crystal  space group  system  theory  result
perovskite SrTaO2N  -  -  HSE06  formation energy -2.44 eV per atom
yttrium cobalt germanide YCo2Ge2  No. 139  (105) surface, spin polarisation off  r²SCAN  work function 3.94 eV
MgCoNi intermetallic  No. 38  -  a learned potential, on slabs that it relaxed and DFT didn't  mean surface energy of the equilibrium shape, from slabs that a learned potential relaxed and DFT didn't 1.84 J/m²; share of the equilibrium shape on its main form of face, from slabs that a learned potential relaxed and DFT didn't 21 %; flatness of the equilibrium shape, from slabs that a learned potential relaxed and DFT didn't 1; elongation of the equilibrium shape, from slabs that a learned potential relaxed and DFT didn't 1.06; sphericity of the equilibrium shape, from slabs that a learned potential relaxed and DFT didn't 0.97
neodymium magnesium zirconium oxide Nd2MgZrO6  No. 14  -  r²SCAN  formation energy -3.58 eV per atom
nickel chromium sulfide Ni2CrS4  No. 74  (001) surface  r²SCAN  adsorption energy of whole CH4 in r2SCAN -0.09 eV
In2TeS2(010) surface  No. 9  -  r2SCAN+rVV10  surface energy 0.44 J/m²
orthorhombic Li2FeCl4  No. 74  -  r2SCAN+U+rVV10  formation energy -1.71 eV per atom
nickel indium selenide Ni3In2Se2  No. 166  -  r²SCAN  bulk modulus 80 GPa